DFT results

Al$_{2}$CoCu in Fm$\bar{3}$m, No. 225 by r²SCAN → formation energy -0.3 eV atom⁻¹
zirconium monosulfide in P4/nmm, No. 129 by LDA → formation energy -1.8 eV atom⁻¹
CHfMo in R3m, No. 160 by PBEsol → formation energy -0.4 eV atom⁻¹
CsI$_{3}$Rb$_{2}$ in P$\bar{3}$m1, No. 164 by PBEsol → formation energy -1.6 eV atom⁻¹
CuInSn$_{2}$ in P$\bar{6}$m2, No. 187 by PBEsol → formation energy 0.1 eV atom⁻¹
AlAsIn$_{2}$P$_{2}$ in I$\bar{4}$m2, No. 119 by PBEsol → formation energy -0.3 eV atom⁻¹
half-Heusler CoSbZr by LDA → formation energy -0.9 eV atom⁻¹
AgMo$_{3}$ in Pm$\bar{3}$m, No. 221 by PBEsol → formation energy 0.4 eV atom⁻¹
calcium digermanide in I4/mmm, No. 139 by r²SCAN → formation energy -0.2 eV atom⁻¹
Hf$_{2}$N$_{4}$NbTi in I$\bar{4}$m2, No. 119 by PBE → formation energy -1.6 eV atom⁻¹
Li2MgAg3 in P-3m1 by PBE+D4 → formation energy -0.2 eV atom⁻¹
As$_{2}$SZr$_{2}$ in P$\bar{3}$m1, No. 164 by PBE → formation energy -0.9 eV atom⁻¹
O$_{4}$RuSi in I4$_{1}$md, No. 109 by PBEsol → formation energy -1.9 eV atom⁻¹
IrCuAl in P3m1 by AM05 → formation energy -0.2 eV atom⁻¹
Al$_{4}$Ba in I4/mmm, No. 139 by MACE-MPA-0 (machine-learned potential) → formation energy -0.2 eV atom⁻¹ [lab value: formation enthalpy -28 kcal/mol (298 K)]
LaRuSi$_{3}$ in I4mm, No. 107 by LDA → formation energy -0.8 eV atom⁻¹
IrPtAl2 in P4/mmm by PBEsol → formation energy -0.9 eV atom⁻¹
CuRh in Pmmn, No. 59 by WC (remark: doubtful: it includes the strain energy of another functional's geometry) → formation energy 0.1 eV atom⁻¹
MgS$_{2}$TeZn$_{2}$ in P3m1, No. 156 by r²SCAN (remark: doubtful: it includes the strain energy of another functional's geometry) → formation energy -1.0 eV atom⁻¹
NbW3 in Pm-3m by PBEsol → formation energy 0.5 eV atom⁻¹
AgCo$_{2}$Mo in P4/mmm, No. 123 by MACE-MPA-0 (machine-learned potential) → formation energy 0.5 eV atom⁻¹
MgGa2GeN4 in I-4 by vdW-DF-cx → formation energy -0.8 eV atom⁻¹
MgZnSe2 in Cm by PBE → formation energy -1.0 eV atom⁻¹
MoN$_{2}$Zr in P$\bar{6}$m2, No. 187 by r²SCAN → formation energy -1.0 eV atom⁻¹